Formula	System	Method	Remark	¹⁷O QCC (C_Q) [MHz]	Asymmetry η_Q of the quadrupole coupling tensor
amorphous InGaZnO4	O atom (bonded to 2 In, 1 Ga and 1 Zn; 3.73 Å from the defect) at interstitial H (charge -1; as H on metal; nearest metals Zn at 1.6 Å, Zn at 1.8 Å, In at 2.7 Å, In at 2.7 Å and Zn at 3.2 Å)	r2SCAN	such values missed their lab check; a learned potential made the glass; usually not the lowest form at this charge; includes a lasting rearrangement of the glass	2.92	0.68